First-principles data

An interstitial Ti atom in HfZrO4 in Cmmm was studied in r²SCAN, where its minimum Ti–O interatomic distance in charge state +2 equals 1.98 Å, its minimum Ti–O interatomic distance in charge state +1 equals 2.06 Å, its minimum Ti–O interatomic distance in charge state -1 equals 2.14 Å and its minimum Ti–O interatomic distance in charge state -2 equals 2.14 Å.